| Formula | System | Method | Remark | Initial-state Ga 1s core-level binding energy shift relative to the Ga average in the defect-free film [eV] | Initial-state Ga 1s core-level binding energy shift relative to the same atom in the defect-free structure [eV] |
|---|---|---|---|---|---|
| amorphous InGaZnO4 | Ga atom (bonded to 4 O; 2.64 Å from the defect) at interstitial H (charge +1; as a hydroxyl; nearest metals Ga at 2.5 Å, Ga at 2.6 Å, In at 2.6 Å, Ga at 2.9 Å and Zn at 3.1 Å) | r2SCAN meta-GGA | not checked against measurements; a learned potential made the glass; without the cell's charged background, about 0.2 eV higher per unit of positive charge; with the core hole its sign may differ | -0.19 | 0.12 |